First-principles data

Task: estimate the BEEF-vdW result for Ba$_{2}$SrO$_{3}$ (Immm, #71).
Answer: Debye temperature Θ$_{D}$ from the average sound velocity 324.5 K